Simulation summary

* PbSi2CGe2 (P3m1), +1% biaxial strain in the (11-20) plane: HISS volume 20.2 Å³ per atom